Calculated properties

According to r2SCAN+rVV10, silver iron chromium sulfide (AgFeCrS3) (Cm) has a net magnetic moment μ of 0.50 μ_B/atom.
At the r2SCAN+rVV10 level, KBSe3 (Cc) shows a D_calc of 3.82 g cm⁻³, a decomposition energy (negative if stable) of 7 meV atom⁻¹ and an atomization energy per atom of 3.71 eV/atom.
At the r2SCAN level, sodium nickel oxide (Na3Ni2O5) (C2/m) shows a largest local moment of 0.94 Bohr magnetons, a saturation magnetization of 0.15 T, a magnitude of the spin polarization at the Fermi level of 32 % and a min(E_non-FM) − EFM of 7 meV per magnetic atom.
Measurements on Fe(OH)3 (amorphous) find a formation enthalpy of -196.7 kcal/mol (298 K). At the r2SCAN level, Fe(OH)3 (P63) shows a ΔHf of -1.24 eV/atom.
At the r2SCAN+U level, rubidium chromium fluoride (Rb3Cr4F12) (R-3) shows a theoretical electronic band gap of 0.91 eV.
According to HSE06, AgBrF4 (I4/mcm) has a theoretical electronic band gap of 3.32 eV.
According to HSEsol, potassium gold sulfide (KAuS2) (P4/mbm) has a theoretical smallest direct band-gap energy Eg,dir of 2.44 eV, a D_calc of 5.14 g cm⁻³ and a decomposition energy (negative if stable) of -8 meV atom⁻¹.
At the HSE06 level, potassium gold sulfide (KAu3S2) (R-3m) shows a theoretical electronic band gap of 3.81 eV.
At the r2SCAN level, Li2BeSi5N8 (P1) shows a net magnetic moment μ of 0.00 μ_B/atom.
According to r2SCAN+U, actinium cobalt oxide (AcCoO3) (R-3c) (no spin) has a ΔHf of -2.50 eV/atom.
At the LDA level, intermetallic K3Hg2Bi3 (Cmcm) shows a theoretical electronic band gap of 0.00 eV.
As measured, Li2SiF6 (P321) has a formation enthalpy of -2880 kJ/mol (298.15 K). According to r2SCAN0, lithium hexafluorosilicate (P312) has a ΔHf of -3.46 eV/atom.
According to PBE, scandium tungsten boride (Sc2WB6) (P6/mmm) has a net magnetic moment μ of 0.00 μ_B/atom.
At the vdW-DF3-opt2 level, strontium bromide iodide (Pnma) shows a D_calc of 5.00 g cm⁻³ and a decomposition energy (negative if stable) of -33 meV atom⁻¹.
According to r2SCAN, CaSiB3 (Cmmm) has a ΔHf of -0.44 eV/atom.
At the r2SCAN level, KAg4Cl5 (I-4) shows a ΔHf of -0.91 eV/atom.